First-principles data

monoclinic MgCdSe2O8 [C2/m]
functional: HSE
remark: doubtful: it includes the strain energy of another functional's geometry
energy of mixing ΔE_mix (reference states: MgSeO4 and CdSeO4, both in space group Cmcm): -4.587 meV/atom